* cadmium chloride [R-3m], biaxial ε∥ = +1.2%, (0001) plane: PBE+D3(BJ) strain normal to the (0001) plane -1.197 %